Computed values

[r2SCAN with HSE06 band edges] 4H-CSi (space group P63mc, no. 186), Ru(i) (remark: a lower state may be missing; less sure for a partly filled d or f shell; a charge may not be stable; the host's gap may be too narrow): (+1/+2) double donor level above the valence band = 2.19 eV, (+1/+2) double donor level below the conduction band = 0.95 eV, (0/+1) donor level above the valence band = 2.21 eV, (0/+1) donor level below the conduction band = 0.92 eV, (−1/0) acceptor level above the valence band = 2.23 eV, (−1/0) acceptor level below the conduction band = 0.91 eV
[DD-r2SCAN] diamond cubic Si (space group Fd-3m, no. 227), Ta(i), spin state with total moment 3 μB for defect charge +2 and 2 μB for defect charge +1 (remark: the spin is unsure): (+1/+2) double donor level above the valence band = 0.24 eV, (+1/+2) double donor level below the conduction band = 0.91 eV [measured: Si (Fd-3m): defect level above the valence band 0.24 eV (for Ta, double donor, interstitial), defect level above the valence band 0.19 eV (single crystal, for Ta, double donor, interstitial Ta, DLTS)]
[rev-vdW-DF2] Au adatom on freestanding monolayer 1T-SnSe2 (remark: such values missed their lab check): (0/+1) donor level above the valence band = 0.39 eV, (0/+1) donor level below the conduction band = 0.33 eV, position of the +1/0 defect transition level relative to E_vac = -5.79 eV
[DD-r2SCAN] MgO (space group Fm-3m), vacancy of O, in its lowest form at each charge (remark: not checked against measurements): (0/+1) donor level above the valence band = 5.02 eV, linear pressure coefficient of ε(+1/0) − E_VBM = -2 meV/GPa, pressure derivative of the (+1/0) level depth below the conduction-band minimum = 67 meV/GPa
[r2SCAN] N on O's site in amorphous In-Ga-Zn oxide (In:Ga:Zn = 4:1:1), at an O site originally bonded to In at 2.14 Å, In at 2.18 Å, In at 2.24 Å, In at 2.40 Å (remark: a learned potential made the glass; not checked against measurements, and a related check on crystals missed; one site in one model): (−1/+1) transition level above the valence band = 0.58 eV
[r2SCAN] monoclinic HfO2, Cu(i), most stable geometry for each charge state (remark: not checked against measurements): (+1/+2) double donor level above the valence band = 1.69 eV, linear pressure coefficient of ε(+2/+1) − E_VBM = -5 meV/GPa, pressure derivative of the (+2/+1) level depth below the conduction-band minimum = 11 meV/GPa
[HSE06] titanium adatom on a free-standing trigonal-prismatic (2H) WTe2 monolayer (remark: such values missed their lab check): (+1/+2) double donor level above the valence band = -0.13 eV, (+1/+2) double donor level below the conduction band = 1.66 eV, position of the +2/+1 defect transition level relative to E_vac = -5.13 eV
[rev-vdW-DF2] hafnium adatom on a free-standing trigonal-prismatic (2H) MoTe2 monolayer (remark: such values missed their lab check): (+1/+2) double donor level above the valence band = -0.49 eV, (+1/+2) double donor level below the conduction band = 1.60 eV, position of the +2/+1 defect transition level relative to E_vac = -5.57 eV
[r2SCAN+rVV10 on r2SCAN geometries] Ru atom dissolved interstitially in amorphous Hf2Si2O5N2, energetically preferred site of each cell, arithmetic mean over cells (remark: not checked against measurements; a learned potential made the glass): (+3/+4) transition level above the valence band = 0.15 eV, (+2/+3) triple donor level above the valence band = 0.67 eV, (+1/+2) double donor level above the valence band = 1.38 eV
[HSE06] cuprite (Cu2O), In(Cu) (remark: spin-orbit coupling matters here, and is left out): (0/+1) donor level above the valence band = 0.56 eV, (0/+1) donor level below the conduction band = 1.47 eV
[HSE06] h-BN (space group P63/mmc, no. 194), Mn(i) (remark: a lower state may be missing; less sure for a partly filled d or f shell; a charge may not be stable; the host's gap may be too narrow; this method missed its lab check): (−1/0) acceptor level above the valence band = 5.46 eV, (−1/0) acceptor level below the conduction band = 0.05 eV
[G0W0 from r2SCAN + r2SCAN relaxation energies] YAl3N4 (space group Cm), Sb on Y's site, an ordered alloy (remark: the host's gap may be too narrow; not converged with the cell's size; not checked against measurements): (+1/+2) double donor level above the valence band = 2.65 eV, (0/+1) donor level above the valence band = 2.77 eV
[HSE06] monoclinic O2Zr (space group P21/c, no. 14), Cl(i) (remark: a lower state may be missing; the host's gap may be too narrow; this method missed its lab check): (+1/+3) transition level above the valence band = 1.36 eV, (+1/+3) transition level below the conduction band = 3.91 eV, (−1/+1) transition level above the valence band = 1.96 eV, (−1/+1) transition level below the conduction band = 3.31 eV
[HSE06] O-site N in free-standing SnO single layer (remark: such values missed their lab check): (0/+1) donor level above the valence band = 0.47 eV, (0/+1) donor level below the conduction band = 3.52 eV, position of the +1/0 defect transition level relative to E_vac = -5.63 eV, (−1/0) acceptor level above the valence band = 1.38 eV, (−1/0) acceptor level below the conduction band = 2.61 eV, position of the 0/-1 defect transition level relative to E_vac = -4.72 eV
[PBEsol on r2SCAN geometries] interstitial Tl atom in organosilicate glass (SiCOH) with 25% CH2 bridges, energetically preferred site of each cell, arithmetic mean over cells (remark: not checked against measurements; the glass is a bond-switching model; a charge between them is left out, as it didn't stay on the guest; inside a band): (+1/+3) transition level above the valence band = -0.19 eV
[HSE06 on r2SCAN geometries] interstitial Ba atom in organosilicate glass (SiCOH) with 25% CH2 bridges, energetically preferred site of each cell, arithmetic mean over cells (remark: not checked against measurements; the glass is a bond-switching model): (0/+2) transition level above the valence band = 3.92 eV
[HSE06] palladium atom replacing sulfur in a free-standing 2H-MoS2 monolayer (remark: a charge is only barely stable; such values missed their lab check): (−1/0) acceptor level above the valence band = 2.15 eV, (−1/0) acceptor level below the conduction band = 0.08 eV, position of the 0/-1 defect transition level relative to E_vac = -4.23 eV
[r2SCAN+rVV10 on r2SCAN geometries] Sn atom dissolved interstitially in amorphous Si3N4, energetically preferred site of each cell, arithmetic mean over cells (remark: not checked against measurements; a learned potential made the glass; the guest binds to a flaw of the glass in some cells; a charge between them is left out, as it didn't stay on the guest): (0/+2) transition level above the valence band = 1.42 eV
[HSE06] 2H-S2W (space group P63/mmc, no. 194), N(i) (remark: a lower state may be missing; this method missed its lab check): (−1/0) acceptor level above the valence band = 0.67 eV, (−1/0) acceptor level below the conduction band = 0.92 eV
[HSE06] β-Si3N4 (space group P63/m), Ag on Si's site, net spin 2 μB at charge -1 and 1 μB at charge -2: (−2/−1) double acceptor level above the valence band = 1.89 eV, (−2/−1) double acceptor level below the conduction band = 3.88 eV
[r2SCAN with HSE06 band edges] zinc-blende CdS (space group F-43m), Si on S's site (remark: an unsure finite-size correction): (+2/+4) transition level above the valence band = 0.73 eV, (+2/+4) transition level below the conduction band = 1.38 eV
[HSE06] alpha-Al2O3 (space group R-3c, no. 167), Zn(Al) (remark: a lower state may be missing; the host's gap may be too narrow; not checked against measurements): (0/+1) donor level above the valence band = 0.60 eV, (0/+1) donor level below the conduction band = 7.51 eV, (−1/0) acceptor level above the valence band = 1.02 eV, (−1/0) acceptor level below the conduction band = 7.09 eV
[PBEsol on r2SCAN geometries] interstitial Bi atom in organosilicate glass (SiCOH) with 25% CH2 bridges, energetically preferred site of each cell, arithmetic mean over cells (remark: not checked against measurements; the glass is a bond-switching model; inside a band): (+2/+3) triple donor level above the valence band = -0.59 eV
[HSEsol] rhombohedral AlLaO3, Mg(Al), most stable geometry for each charge state (remark: not checked against measurements): (−1/0) acceptor level above the valence band = 0.25 eV
[HSE06 + a hydrogenic model with r2SCAN's band mass] Zn2SnO4 (space group P4122), interstitial K (remark: a lower state may be missing; the host's gap may be too narrow; this method missed its lab check): (0/+1) donor level above the valence band = 3.30 eV, (0/+1) donor level below the conduction band = 0.03 eV
[G0W0 from r2SCAN + r2SCAN relaxation energies] cubic AsB (space group F-43m, no. 216), Ta(B) (remark: spin-orbit coupling matters here, and is left out; less sure for a partly filled d or f shell; a charge may not be stable; not converged with the cell's size; not checked against measurements): (+1/+2) double donor level above the valence band = 0.16 eV, (−2/−1) double acceptor level above the valence band = 2.10 eV
[r2SCAN] Be atom dissolved interstitially in amorphous Al2O3, energetically preferred site of each cell, arithmetic mean over cells (remark: not checked against measurements; a learned potential made the glass; a charge between them is left out, as it didn't stay on the guest): (0/+2) transition level above the valence band = 3.57 eV
[rev-vdW-DF2] Cd_Sn point defect in suspended monolayer 1T-SnS2 (remark: the same atoms are lower as another defect; such values missed their lab check): (+1/+2) double donor level above the valence band = -0.53 eV, (+1/+2) double donor level below the conduction band = 2.02 eV, position of the +2/+1 defect transition level relative to E_vac = -7.48 eV
[r2SCAN] N-doped amorphous In-Zn-O (one N_O, In:Zn = 1:1), oxygen site, original nearest neighbors: Zn 1.95 Å, In 2.05 Å, In 2.11 Å (remark: a learned potential made the glass; not checked against measurements, and a related check on crystals missed; one site in one model): (−1/+1) transition level above the valence band = 0.88 eV
[DD-r2SCAN] monoclinic Ga2O3, N(O)–Si(Ga) center, most stable geometry for each charge state (remark: the pair may not be bound; its two charges lie on unlike sites or axes; not checked against measurements): (0/+1) donor level above the valence band = 2.75 eV, linear pressure coefficient of ε(+1/0) − E_VBM = -4 meV/GPa, pressure derivative of the (+1/0) level depth below the conduction-band minimum = 49 meV/GPa
[HSE06] copper atom replacing molybdenum in a free-standing 2H-MoSe2 monolayer (remark: such values missed their lab check): (0/+1) donor level above the valence band = 0.19 eV, (0/+1) donor level below the conduction band = 1.78 eV, position of the +1/0 defect transition level relative to E_vac = -5.53 eV, (−1/0) acceptor level above the valence band = 1.25 eV, (−1/0) acceptor level below the conduction band = 0.73 eV, position of the 0/-1 defect transition level relative to E_vac = -4.48 eV
[dielectric-dependent range-separated hybrid r2SCAN] Ni adatom on freestanding monolayer 1T-HfSe2 (remark: depends on the cell's size; the same atoms are lower as another defect; a charge is only barely stable; such values missed their lab check): (+1/+2) double donor level above the valence band = 0.01 eV, (+1/+2) double donor level below the conduction band = 2.04 eV, position of the +2/+1 defect transition level relative to E_vac = -6.48 eV